Calculated properties

PBE+D3(BJ) gives a 2D sheet of 6R-tantalum disulphide (2 monolayers) a cleavage energy of 0.66 J m-2.
LDA (VWN) gives a sheet of SnGeSe2 (Pmc21) (1 layer) a computed minimum direct band gap of 1.118 eV.